DFT results

Compound	Space group	Case	Method	Remark	γ_surf [J/m²]
KNa4(CN2)2(N3)	C2/m	(22-1) surface	DFT (r2SCAN)	-	0.66
IrCo3(30-31) surface	P63/mmc	-	DFT (r2SCAN)	-	2.45
W4ScC5(10-11) surface	P63/mmc	-	DFT (r2SCAN)	-	3.41
Re2Mg2Te5(01-12) surface	R-3	-	DFT (r2SCAN)	-	0.11
Fr2SiO3(11-1) surface	C2/m	-	DFT (PBEsol)	-	0.14
nitrogen(III) fluoride(11-23) surface	R3c	-	r2SCAN+rVV10	perhaps lowered by a distortion	0.07
Re2PS4I2(001) surface	P-1	-	r2SCAN+rVV10	-	0.11
Al2Pt5O4(01-12) surface	P-3m1	-	DFT (r2SCAN)	-	1.63
AlZnNOF6(111) surface	C2/m	-	r2SCAN+rVV10	perhaps lowered by a distortion	0.66
ordered Hg0.5Zn0.5I2(101) surface	I41cd	-	DFT (r2SCAN)	may be polar	0.13
Pd2CsP2(001) surface	I4/mmm	-	DFT (r2SCAN)	-	0.33
SnHfS3(120) surface	P21/c	-	DFT (r2SCAN)	-	0.26
ordered Mg0.5Zn0.5Br2(11-1) surface	P2/m	-	DFT (r2SCAN)	-	0.13
CrNdB4(110) surface	Pbam	-	DFT (r2SCAN)	-	2.52
ZnTl2SiSe4(110) surface	I-42m	-	DFT (r2SCAN)	-	0.12
Al3ZnAs3Se(010) surface	Pmn21	-	DFT (r2SCAN)	-	0.45
ruthenium(III) iodide(011) surface	Pmmn	-	r2SCAN+rVV10	-	0.15
TlAuTi(110) surface	F-43m	-	DFT (r2SCAN)	may be polar	1.11
Rb3ReO5	P21	(100) surface	DFT (r2SCAN)	-	0.22
FeMgPrCaO6(001) surface	P21	-	DFT (r2SCAN)	may be polar	1.27
CdSbP(110) surface	P41	-	DFT (r2SCAN)	-	0.45
SrLa3Mn4Sn4	P4/nmm	(001) surface	DFT (r2SCAN)	-	0.36
MgCo6Si6	P6/mmm	(10-11) surface, no spin	DFT (r2SCAN)	-	2.06
Ti2BiAgO6(01-12) surface	R3	-	r2SCAN+rVV10	may be polar	1.36
Ti2AlIn3Se10(010) surface	Cm	-	r2SCAN+rVV10	-	0.60
epsilon-SnCu3(100) surface	Pmmn	-	DFT (r2SCAN)	-	1.00
rhodium sesquioxide(102) surface	Pbcn	-	DFT (r2SCAN)	-	1.88
Ga5P3Se3(132) surface	Pmm2	-	r2SCAN+rVV10	-	0.84
Se8S	C2	(110) surface	r2SCAN+rVV10	-	0.20
Cd8Mg2Sb3As17(31-5) surface	C2	-	r2SCAN+rVV10	may be polar	0.66
Hf2Nb9Tc	Pmm2	(113) surface	DFT (r2SCAN)	-	2.21
AuIr9Zr8Sc2Sb10(001) surface	Cm	-	r2SCAN+rVV10	may be polar	1.89